{"formula": "Mn5B2", "sg": "C2/c", "case": "+3% uniaxial strain along [010], other dimensions held", "xc": "CHGNet 0.3.0 (machine-learned potential)", "E_strain [meV/atom]": 7.080, "σ (uniaxial, tension positive) [GPa]": 7.447}
{"formula": "Ni2GeSi", "sg": "P21/m", "case": "-2% (001) biaxial strain", "xc": "PET-OMAD-S (machine-learned potential)", "E_strain [meV/atom]": 7.761, "avg. in-plane stress (+ = tension) [GPa]": -5.003}
{"formula": "TiSiC2", "sg": "P63mc", "case": "+2.4% shear strain between [0001] and [11-20]", "xc": "MACE-MPA-0 (machine-learned potential)", "E_strain [meV/atom]": 1.331, "shear stress σs [GPa]": 1.546}
{"formula": "PbHfS3", "sg": "R3c", "case": "-1.6% (0001) biaxial strain", "xc": "PET-OMat-S (machine-learned potential)", "E_strain [meV/atom]": 4.747, "avg. in-plane stress (+ = tension) [GPa]": -1.962}
{"formula": "BaMg2Si2O7", "sg": "C2/c", "case": "+3% (001) biaxial strain", "xc": "GGA-PBEsol", "E_strain [meV/atom]": 5.131, "avg. in-plane stress (+ = tension) [GPa]": 1.831}
{"formula": "U3Si", "sg": "I4/mcm", "case": "+2.4% biaxial strain in the (100) plane", "xc": "PET-OMat-S (machine-learned potential)", "E_strain [meV/atom]": 18.28, "avg. in-plane stress (+ = tension) [GPa]": 6.098}
{"formula": "Sn2WMoS8", "sg": "P3m1", "case": "-1.5% uniaxial deformation along [1-100]", "xc": "rev-vdW-DF2", "remark": "doubtful: the cells may differ in a second way, such as a distortion that only some of them made, so their differences needn't come from the stated change", "E_strain [meV/atom]": 2.074}
{"formula": "CdO", "sg": "Fm-3m", "case": "+1.5% uniaxial strain along [001]", "xc": "GGA-PBEsol", "E_strain [meV/atom]": 1.086, "σ (uniaxial, tension positive) [GPa]": 1.996}
{"formula": "cadmium carbodiimide", "sg": "R-3m", "case": "-1.6% (0001) biaxial strain", "xc": "r²SCAN", "E_strain [meV/atom]": 3.252, "avg. in-plane stress (+ = tension) [GPa]": -2.240}
{"formula": "Nb2MoIr3Co6", "sg": "Pmmm", "case": "+2.4% (001) biaxial strain", "xc": "r²SCAN", "remark": "doubtful", "E_strain [meV/atom]": 17.42, "avg. in-plane stress (+ = tension) [GPa]": 8.311}
{"formula": "LaBiO4", "sg": "C2/c", "case": "-1% uniaxial deformation along [010]", "xc": "MACE-MPA-0 (machine-learned potential)", "E_strain [meV/atom]": 0.545, "σ (uniaxial, tension positive) [GPa]": -1.150}
{"formula": "Hg3Be2S5", "sg": "R3m", "case": "-1% uniaxial deformation along [0001]", "xc": "PET-OMat-S (machine-learned potential)", "E_strain [meV/atom]": 0.782, "σ (uniaxial, tension positive) [GPa]": -1.120}
{"formula": "Cu4Zn5", "sg": "I4/mmm", "case": "+2% biaxial strain in the (001) plane, other dimensions held", "xc": "GGA-PBEsol", "remark": "doubtful", "E_strain [meV/atom]": 7.218}
{"formula": "Ir6NiRu", "sg": "Cmmm", "case": "+2.4% (001) biaxial strain", "xc": "MACE-MPA-0 (machine-learned potential)", "E_strain [meV/atom]": 35.19, "avg. in-plane stress (+ = tension) [GPa]": 16.01}
{"formula": "Zr4N3", "sg": "R3m", "case": "+1.6% (0001) biaxial strain", "xc": "GGA-PBEsol", "E_strain [meV/atom]": 8.119, "avg. in-plane stress (+ = tension) [GPa]": 5.915}
{"formula": "Ti2Co3Ni2Al3", "sg": "P4mm", "case": "+3% uniaxial deformation along [100]", "xc": "CHGNet 0.3.0 (machine-learned potential)", "E_strain [meV/atom]": 1.562, "σ (uniaxial, tension positive) [GPa]": 1.518}